Simulation summary

According to LAK, a neutral vacant oxygen site (VO) (site 2 of 5) in trigonal AsBO5Pb (P31) (relative to the pure elements, supercell of 24 atoms) (remark: doubtful: it includes the strain energy of another functional's geometry) has a formation energy of 2.71 eV.
According to PBEsol, the (001) surface of BaWN3 (C2/m) (12.4 Å film) has an ionization potential of 3.43 eV.
According to PBEsol, a neutral tin antisite on the iron site (SnFe) in monoclinic FeSc2SiSn (C2/m) (supercell of 30 atoms) has a density of states within about 0.4 eV of the Fermi level of 0.689 states/eV per atom.
At the PBEsol level, rhenium on the silicon site (ReSi) in orthorhombic beryllium silicon nitride (Pna21) (substitution level 1/8) (remark: doubtful: two programs disagree under PBEsol) shows a largest spin moment on one atom of 0.446 μB.